Simulation summary

Crystal; Symmetry; Case; Theory; Remark; Result
Ni + Tl system (two neutral atoms in free space); -; state: lowest found, energy reference: free atoms; scalar-relativistic r²SCAN; "not checked against measurements; lacks spin-orbit coupling, which matters here"; "interaction energy at a separation of 1.6 Å 11.08 eV; interaction energy at a separation of 1.8 Å 3.183 eV; interaction energy at a separation of 2 Å 0.015 eV; interaction energy at a separation of 2.2 Å -1.515 eV"
2H-MoS2; P63/mmc; Ga on Mo's site, with the pure elements as reservoirs; HSE06; "a lower state may be missing; a hybrid suits this metal reservoir poorly; not checked against measurements"; formation energy in the -2 charge state with the Fermi level at the valence band maximum 6.24 eV
reaction Mo((CH3)3CN)(N(CH3)2)2* → Mo(N(CH3)2)2* + (CH3)3CN* on Si-terminated hexagonal MoSi2(10-11); -; -; r²SCAN+rVV10//rev-vdW-DF2; this method puts whole depositions too far uphill; reaction energy at infinite separation of the adsorbed species -0.64 eV
P + Nb system (two neutral atoms in free space); -; unrestricted formalism, lowest electronic state obtained; scalar-relativistic r²SCAN; spin-contaminated, so the true ground state's may differ; twice the total spin projection (2S_z) at 1.2 Å 0.00
the gas-phase reaction BBr3(C2H4) → BBr3 + C2H4; -; -; ωB97M-V//PBE0-D3(BJ); "this method missed its lab check; a ligand is only loosely held"; "bond dissociation enthalpy at 298 K 6.6 kJ mol⁻¹; ΔG_r at 298 K and 1 bar -25 kJ mol⁻¹; ΔG_r at 500 K and 1 bar -51 kJ mol⁻¹; ΔG_r at 700 K and 1 bar -76 kJ mol⁻¹"
amorphous HfO2 film surface with an areal OH density of 6.7/nm²; -; "reaction C3H7Cl2OSi* + H2O → C3H8Cl2OSi + OH* at a full inhibitor layer of trichloro(propyl)silane (bound by Si(nPr)Cl3 + H* → SiC3H7Cl2* + HCl; 2.5 per nm²), 1.19 nm² periodic slab, gas held at 10 Pa"; transition-state theory on optB88-vdW//r²SCAN+rVV10; "r2SCAN+rVV10 missed its lab check on layers' densities and losses; one patch of a glass that a learned potential made"; "activation energy for reaction out of the adsorbed state from the Arrhenius equation at 250 °C 0.87 eV; log10 of the surface reaction rate constant relative to the adsorbed state, k in s⁻¹, T = 250 °C 3.3; log10(k_−1/s⁻¹) for the reverse step at 250 °C 10.8; Arrhenius activation energy for desorption of the gaseous product at 250 °C 0.89 eV; log10 of the desorption rate constant of the gaseous product in s⁻¹ at 250 °C 10.1; log10 of the reactive sticking coefficient at 250 °C -7.7"
W; Im-3m; N trapped at a vacancy; RPBE on rescaled r²SCAN geometries; not checked against measurements; "base-10 logarithm of the number of vacancies per host atom needed to bind half of the nitrogen atoms at 100 °C -33.4; base-10 logarithm of the number of vacancies per host atom needed to bind half of the nitrogen atoms at 400 °C -18.6; base-10 logarithm of the number of vacancies per host atom needed to bind half of the nitrogen atoms at 800 °C -11.8"
reaction Rh(C2H4)2Cp(g) + 9/2 N2H4(g) → Rh(s) + 9 HCN(g) + 11 H2(g); -; -; r²SCAN+rVV10//rev-vdW-DF2; this method missed its lab check, putting depositions too far uphill; "electronic energy of reaction 11.53 eV; free energy of reaction, ΔG_r, at 200 °C and a partial pressure of 1 bar for each gas -0.96 eV; free energy of reaction, ΔG_r, at 300 °C and a partial pressure of 1 bar for each gas -2.96 eV; free energy of reaction, ΔG_r, at 400 °C and a partial pressure of 1 bar for each gas -4.98 eV"
a free-standing (100) film of 3 cation layers cut from tetragonal (P42/nmc) ZrO2; -; indexed on a 3.6 × 3.6 × 5.2 Å cell, bare; r²SCAN+rVV10; "this method missed its lab check; the film left that phase as it relaxed, and what it became depends on the search"; "percent change in the distance between cation planes 1 and 2 with respect to the bulk (counting from the side with the higher vacuum level) -8.4 %; percent change in the distance between cation planes 2 and 3 with respect to the bulk (counting from the side with the higher vacuum level) -7.1 %"
unimolecular decomposition of isolated Al(SH)⁺ to SH and Al⁺; -; -; ωB97M-V//ωB97X-D3(BJ); not checked against measurements; reaction energy for dissociation at 0 K 1.07 eV
N-vacancy defect near the interface between Si3N4 and Si(001); -; a-Si3N4, 2.4 Å from interface 1, 3-Si-bonded site, E_F at Si VBM, chemical potential from the N2 molecule; HSE06; "one site in one model; not checked against measurements"; "formation energy for a defect charge of 0 4.41 eV; formation energy for a defect charge of -1 4.63 eV"
bare a-InGaZnO4 surface; -; "C atom (bonded to H, 2 C and Hf; one of 5 alike) of intact adsorbed HfCp(NMe2)3, areal coverage of 0.86 per square nanometer"; PBEsol ΔSCF on r²SCAN+rVV10 geometries; "its lab check passed, but had no case like this; one small patch, and a learned potential made the glass"; carbon 1s ionisation energy referred to the adsorbate-free surface's vacuum level after calibration against a single measured line 290.76 eV
freestanding (001)-oriented tetragonal Hf0.5Zr0.5O2 (P42/nmc) thin film with a thickness of 6 cation layers; -; indexed on a 3.6 × 3.6 × 5.2 Å cell, Hf and Zr in alternate planes, at +1.5% biaxial strain, bare, held to its symmetry; r²SCAN on r²SCAN+rVV10 geometries; "not checked against measurements; keeps its phase only while its symmetry is held"; "surface formation energy (mean of both faces, relative to the equally strained crystal) 1.44 J m-2; ΔE vs. unstrained bulk m-phase (P21/c) 528.6 meV per cation; magnitude of the vacuum-level offset between the two faces 0.00 eV"
gas-phase dissociative electron attachment e⁻ + GeMe2 → GeMe + CH3⁻; -; -; PBE0-D3(BJ)//ωB97X-D3(BJ); "not checked against measurements; a structure keeps a stray imaginary mode"; thermochemical threshold E_th(0 K) 2.74 eV
Zn(C2H5)2 on bare Pt(111); -; coverage 0.94 per nm², reacted: split into ZnC2H5 (on Pt) and C2H5 (on Pt), 1 Zn-C bond opened; r²SCAN+rVV10; -; "Σq_Bader over the original adsorbate atoms 0.49 e; ΔΦ -0.70 eV"
gas-phase dissociative electron attachment e⁻ + GaMe2(nPr) → GaMe(nPr) + CH3⁻; -; -; r²SCAN-D4//ωB97X-D3(BJ); not checked against measurements; thermochemical threshold E_th(0 K) 3.11 eV